{"formula": "GaAl2N3", "sg": "Cm, #8", "case": "-3.6% [100] uniaxial strain, lateral dimensions fixed", "xc": "DFT (PBE)", "electron effective mass [electron masses]": 0.28}
{"formula": "Sr2Ti2Bi2OF2", "sg": "I4/mmm", "xc": "SevenNet-0 (machine-learned potential)", "formation energy [eV per atom]": -2.1}